HSE06 on r2SCAN geometries gives a Ga atom (neighbours O at 1.81, 1.86, 1.89 and 1.90 Å; nearest metal Ga at 2.74 Å; 3.11 Å from the defect) at an O vacancy (charge +1; the missing O was bonded to 3 Ga; nearest metals Ga at 1.7 Å, Ga at 1.8 Å, Ga at 2.1 Å, Ga at 3.1 Å and Ga at 3.1 Å) in amorphous Ga2O3 (a-Ga2O3) (remark: a learned potential made the glass; this form is never the stable one in HSE06) a s-orbital spin population in the atom's PAW sphere of 0.006 electrons, a spin-up minus spin-down p occupancy of the atom's PAW sphere of 0.005 electrons and a local d spin magnetization in the PAW sphere of 0.001 electrons. r2SCAN+rVV10 predicts that (hexafluoroacetylacetonato)(vinyltrimethylsilane)copper adsorbed on bare Cu(111) (coverage 0.67 per nm², intact) (remark: partly dissociated, with a bond stretched by over 18%) has a distortion energy of the surface on adsorption of 0.06 eV, a distortion energy of the adsorbate, E_dist,ads of 1.36 eV, a ΔE_int of the deformed adsorbate and slab of -3.07 eV and a ΔEc,nl on adsorption (nonlocal dispersion term) of -1.09 eV. a collision-limit estimate on CCSD(T)//PBE0-D3(BJ) predicts that the gas-phase reaction GeCl3(OMe) → GeCl3 + OMe (remark: not checked against measurements) has a log10 of the upper-bound first-order rate constant (s⁻¹) in the high-pressure limit at 200 °C of -22.0, a log10 of the upper-bound first-order rate constant (s⁻¹) in the high-pressure limit at 300 °C of -14.9 and a log10 of the upper-bound first-order rate constant (s⁻¹) in the high-pressure limit at 400 °C of -9.9. rev-vdW-DF2 on r2SCAN+rVV10 geometries predicts that the reaction Si-CH3 + H2 → Si-H + CH4 of one molecule with one Si-CH3 bond in hydrogenated amorphous SiC with 42 atomic percent hydrogen (simulated as Si40C44H60) (at one 1.89 Å bond picked for a low transition state, with the attacked Si bonded to 3 C and 1 Si, and the leaving C to 3 H and 1 Si at angles of 107°, 107° and 119° to the bond) (remark: the same calculation in r2SCAN+rVV10 missed its lab check on reaction energies; the glass is a bond-switching model) has an overall reaction energy from the separated molecule and glass to the reacted glass and gaseous by-product (negative if exothermic) of -0.38 eV. LAK on r2SCAN geometries predicts that Ge (Fd-3m) doped with 1.85 at.% substitutional P (8.1×10²⁰ cm⁻³) (periodic array of neutral dopants, at the undoped r2SCAN lattice, no spin-orbit coupling, conduction band edge taken at L) (remark: the same calculation in HSE06 missed its lab check; the Fermi level is uncertain; the sampled k-points may miss some valleys) has a Fermi energy EF above the valence-band maximum (VBM) of 1.105 eV and an upward shift of the absorption onset energy of 0.348 eV. r2SCAN on HSE06 geometries predicts that a fluorine dopant on an oxygen site in monoclinic ZrO2 (charge 0, spin 1/2, on the O site with 3 Zr at a mean 2.09 Å, about C1 symmetry, nucleus: Zr with 6 O at 2.09 to 2.29 Å and 1 F at 2.22 Å, with the most spin) (remark: hardly checked against measurements for such a metal; the orbital term is left out, and may be large; the isotropic part lacks core polarization; in a test radical the isotropic part was over 25% off the all-electron value) has an axial hyperfine parameter b of ⁹¹Zr (defined by A∥ = a + 2b) of -8.50 MHz. rev-vdW-DF2 gives the bond-breaking step that turns adsorbed CH3NH2 into adsorbed CH2NH2 plus hydrogen adatom on Al/Ir-terminated IrAl(110) a C-H separation at the saddle point for the dissociating bond of 1.44 Å, an imaginary frequency of the transition state (magnitude, rigid slab) of 844 1/cm, a net Bader charge of the adsorbate at the transition state of -0.14 e and a ΔE_ZPE‡ for the forward reaction of -0.16 eV. r2SCAN+rVV10 gives Te-substituted anatase TiO2 (3 Te on Ti sites per 8 formula units) (one quasi-random cell, stress-free, space group P1) (remark: not checked against measurements; the anatase cell is partly reconstructed) a Ti-site ECoN of 4.8, a max. Ti displacement from ideal site of 0.93 Å and a max. O displacement from ideal site of 1.59 Å. HISS gives a self-trapped hole center in the peroxide configuration (q = +2) in amorphous In-Ga-Zn oxide (2:3:1 cation ratio) (on atoms within a few Å of an O site at the top of the valence band, originally bonded to Ga at 1.90 Å, Zn at 1.96 Å, In at 2.09 Å, Fermi level at the conduction band minimum, against the perfect film) (remark: a learned potential made the glass; not checked against measurements, and a related check on crystals missed; one site in one model) an energy required to form the defect in charge state +2 of 4.65 eV. HSE06-D3(BJ)//r2SCAN+rVV10 predicts that the reaction MoF6 → MoF5* + F* (dissociative adsorption) on unpassivated monoclinic HfO2(-111) surface (1.31 nm² cell) (remark: r2SCAN+rVV10 missed its lab check on barriers; a higher saddle may lie on the way; a lower path may exist; the saddle covers only a later part of the step) has an E_act, measured from the start of the reaction coordinate of 0.87 eV, an energy of the transition state above the separated reactants of -3.35 eV and an overall energy barrier (largest rise from any state to a later one) of 0.87 eV. HSE06 on r2SCAN+rVV10 geometries gives Sc-for-Zr substitution at the (010)-plane 180° ferroelectric domain wall in o-phase (Pca2_1) ZrO2 (with the tetragonal pattern kept and the polar layers in register, charge -1, defect at (0, 0, 0) of the non-polar parent's cell, one defect per 54 Å² of wall, wall moving with oxygen staying in its cation tetrahedron) (remark: not checked against measurements) a ΔE‡ for motion of the undefected domain wall, same area of wall of 0.041 eV. HSE06 hybrid DFT predicts that a Si dangling bond backed by two C and one N near the nitrided SiO2/4H-SiC(11-20) interface (0.6 Å into the 4H-SiC from interface 1, total charge 0, reaction: Si• + NH3 → Si-NH2 + H) (remark: one path at one site in one model; the bonds that change differ from those named; not checked against measurements) has a forward reaction barrier of 1.37 eV, a reverse barrier of 0.25 eV and a reaction energy, ΔE of 1.12 eV. r2SCAN meta-GGA predicts that a fluorine dopant on an oxygen site neighboring a carbon dopant on a silicon site in alpha-quartz SiO2 (space group P3221) (charge +1) (remark: such values missed their lab check) has an O 1s EB(defective) − EB(pristine) in the initial-state picture for an atom 4.0 Å from the defect centre of 0.64 eV, an initial-state ΔEB(O 1s), defective minus perfect crystal, for a single atom 4.2 Å from the defect centre (lower signed value of 2 site types there) of 0.86 eV and an initial-state O 1s core-level shift (CLS, binding-energy scale) from pristine bulk for one atom in the shell 4.2 Å from the defect center, higher in value of the shell's 2 site classes of 1.07 eV. optB86b-vdW on r2SCAN geometries predicts that Co on Si's site in WSi2 (space group I4/mmm) (remark: not checked against measurements; may not be converged with the cell's size; the lone guest isn't fully relaxed) has a solution energy of Co relative to bulk Co and bulk Si of 1.82 eV. transition-state theory on r2SCAN+rVV10 gives the reaction Si2Cl6 → Si(SiCl3)Cl2* + Cl* on TiN(100) (clean surface) (1.16 nm² cell, gas at 10 Pa) (remark: this method missed its lab check on sticking probabilities; a lower path may exist; an unconfirmed saddle; the adsorbed molecule has a nearly broken bond; with estimated vibrations) a log10 of the attempt frequency for reaction from the adsorbed state in s⁻¹ at 250 °C of 12.8 and a log10 of the first-order rate constant for reaction of the adsorbed species, in s⁻¹, at 250 °C of 11.1. ωB97X-D3(BJ) gives gaseous Nb((CH3)3CN)(CH3NCH2)(N(CH3)2)2 a dipole moment μ of 0.66 D. r2SCAN on HSE06 geometries predicts that fluorine in an interstitial position neighboring a tin dopant on a gallium site in ZnGaInO4 (space group P2/m) (Ga and Zn ordered in rows, charge +1, spin 1/2, about Cs symmetry, nucleus: Zn with 4 O at 1.96 to 1.99 Å, 3.53 Å from the atom with the most spin, mean of 2 alike) (remark: the isotropic part lacks core polarization) has an a_iso(⁶⁷Zn) of -10.6 MHz and a ⁶⁷Zn anisotropic hyperfine constant b (A∥ = a + 2b) of -1.37 MHz. HSE06 (relaxed in HSE06) gives a single N-for-O substitution in an amorphous oxide with cation composition In:Ga:Zn = 1:4:1 (at an O site originally bonded to Ga at 1.83 Å, Ga at 1.92 Å, Ga at 2.15 Å) (remark: a learned potential made the glass; not checked against measurements, and a related check on crystals missed; one site in one model) a reaction energy for filling the oxygen vacancy with ½N2 (charge state 0 → -1, Fermi level at the CBM, negative if favorable) of -0.54 eV and a reaction energy for filling the oxygen vacancy with ½N2 (charge state +2 → -1, Fermi level at the CBM, negative if favorable) of -0.91 eV. r2SCAN + Boltzmann transport with a constant mean free path predicts that Ga3Pd5 (space group Pbam) (r2SCAN structure, axes c < a < b) (remark: this method missed its lab check; a component's sign depends on the scattering that is assumed) has an ordinary RH (B ∥ a, B → 0, 295 K) of -2.37 ×10⁻¹⁰ m³/C, an initial slope dρ_H/dB of the ordinary Hall resistivity for B ∥ b at 295 K (negative if electron-like) of -4.59 ×10⁻¹⁰ m³/C, a normal Hall coefficient at 295 K in a weak magnetic field parallel to c (negative for n-type conduction) of -3.70 ×10⁻¹⁰ m³/C and an ordinary Hall effect (OHE) coefficient averaged over orientations at 295 K (weak field, negative for electrons) of -3.55 ×10⁻¹⁰ m³/C. a collision-limit estimate on r2SCAN-D4//PBE0-D3(BJ) gives the gas-phase reaction Zr(NMe2)2(OH)2 → Zr(NMe2)2(OH) + OH (remark: not checked against measurements) a log10 of the upper-bound first-order rate constant (s⁻¹) in the high-pressure limit at 200 °C of -38.6, a log10 of the upper-bound first-order rate constant (s⁻¹) in the high-pressure limit at 300 °C of -28.9 and a log10 of the upper-bound first-order rate constant (s⁻¹) in the high-pressure limit at 400 °C of -22.1. r2SCAN meta-GGA gives InRhLa (space group P-62m) (r2SCAN structure) an average Fermi velocity of 3.73 ×10⁵ m/s. ωB97M-V//ωB97X-D3(BJ) predicts that the breakup of free IrF(CO)2⁺ into the CO⁺ fragment ion and its neutral partner IrF(CO) (remark: not checked against measurements; includes a large, rough spin-orbit shift) has an E_diss at 0 K of 7.06 eV. ωB97M-V/SMD//B3LYP-D4 predicts that the aqueous cleavage of the Si-N bond of Si(NH2)2(OH)-N(SiH3)2 (a cluster model of silicon nitride) by water (helped by H3PO4) (3 further explicit waters, etchant at 1 mol/L, associative path) (remark: this method missed its lab check) has a relative Gibbs energy of adduct IM7 at 25 °C (separated reactants = 0) of -4.7 kJ mol⁻¹, a Gibbs energy of the eighth transition state relative to the separated reactants (H transfer, 25 °C) of 3.2 kJ/mol, a Gibbs energy of the eighth intermediate relative to the separated reactants (adduct, 25 °C) of -33.2 kJ/mol, a Gibbs energy of the ninth transition state relative to the separated reactants (Si-N breaks, 25 °C) of -21.7 kJ/mol and a ΔG of the product complex vs. separated reactants (25 °C) of -75.7 kJ mol⁻¹. r2SCAN+rVV10 with HSE06 band edges predicts that a germanium dopant on a sulfur site in wurtzite CdS has an acceptor level (0/-) above Ev of 1.64 eV and an acceptor level (0/-) below Ec of 0.59 eV.